Sb₃Y₅ (P6₃/mcm), neutral Y vacancy, Y-rich by r2SCAN meta-GGA => energy of formation 0.9 eV
Ta2W3N6 (P63/mcm), neutral N vacancy, N-rich by r2SCAN meta-GGA => energy of formation 3.1 eV
NaNbS₂ (P6₃/mmc), neutral S vacancy, S-rich by r2SCAN meta-GGA => energy of formation 4.2 eV
AlMnPd₂ (I4/mmm), neutral Al vacancy, Al-rich by DFT (PBEsol) => energy of formation 2.7 eV
Ruddlesden-Popper Fe₂O₇Sr₃, neutral O vacancy, O-rich by r2SCAN+U => energy of formation 0.6 eV
IrMgSn (Pnma), neutral Mg vacancy, Mg-rich by r2SCAN meta-GGA => energy of formation 2.1 eV
Au₄Ga₄Sr₃ (Immm), neutral Sr vacancy, Sr-rich by r2SCAN meta-GGA => energy of formation 3.2 eV
CsErZnO3 (Cmcm), neutral O vacancy, O-rich by r2SCAN meta-GGA => energy of formation 4.8 eV
BiRbS₄Si (P2₁/c), neutral Si vacancy, Si-rich by r2SCAN meta-GGA => energy of formation 3.6 eV
EuPd2Al (Pnma), neutral Al vacancy, Al-rich by r2SCAN meta-GGA => energy of formation 2.0 eV
BiGd₃O₃ (C2/m), neutral O vacancy, O-rich by r2SCAN meta-GGA => energy of formation 6.5 eV
SnSb2Te3 (P-3m1), neutral Sb vacancy, Sb-rich by r2SCAN+rVV10 => energy of formation 1.2 eV
AgCuInGaTe4 (I-4), neutral Te vacancy, Te-rich by HSE06 hybrid DFT => energy of formation 2.4 eV
monoclinic C₅Nb₆ (C2/m), neutral C vacancy, C-rich by r2SCAN meta-GGA => energy of formation 1.2 eV
AuLa₂Si₃ (Fmmm), neutral Au vacancy, Au-rich by r2SCAN meta-GGA => energy of formation 1.8 eV
YO (R-3m), neutral O vacancy, O-rich by r2SCAN meta-GGA => energy of formation 7.0 eV